Cu$_6$TiWTe$_8$ (space group F$\bar{4}$3m) by r2SCAN → density 6.50 g/cm³, formation energy ΔE$_{cp}$ relative to the most competing phases -39 meV atom⁻¹, crystal binding energy relative to isolated atoms 3.67 eV per atom
Mg$_2$BeS$_3$ (space group Imm2) by r2SCAN → shear modulus 29 GPa, elastic modulus 77 GPa
InAl$_4$Sb$_5$ (210) (space group I$\bar{4}$) by r²SCAN+rVV10 → surface energy γ 0.72 J/m²
MgSnSb$_2$ (space group I$\bar{4}$2d) by HSE06 → calculated smallest direct band-gap energy E$_g$,dir 0.98 eV, density 4.63 g/cm³, formation energy ΔE$_{cp}$ relative to the most competing phases 4 meV atom⁻¹